Computed values

Calculations on the gas-phase reaction W(CO)5(PF3) → W(CO)4(PF3) + CO with ωB97M-V//PBE0-D3(BJ) (remark: this method missed its lab check) yield a Gibbs free energy of reaction at 700 K and 1 bar of 72 kJ/mol. Calculations on the gas-phase reaction AlCp3 → AlCp2 + Cp with ωB97M-V//PBE0-D3(BJ) (remark: not checked against measurements) yield a Gibbs free energy of reaction at 700 K and 1 bar of 126 kJ/mol.